First-principles data

According to r2SCAN+rVV10, MnOSe [Pnma] has a bulk over shear modulus of 1.65, a longitudinal sound speed of 4.01 km/s, a transverse sound speed of 2.32 km/s, a mean sound speed of 2.58 km/s, a Debye temperature of 307 K and a minimum lattice thermal conductivity of 0.77 W/(m K). At the r2SCAN level, tetragonal NiOTe [#129] shows a bulk over shear modulus of 2.45, a longitudinal sound speed of 4.41 km/s, a transverse sound speed of 2.27 km/s, a mean sound speed of 2.54 km/s, a Debye temperature of 291 K and a minimum lattice thermal conductivity of 0.74 W/(m K).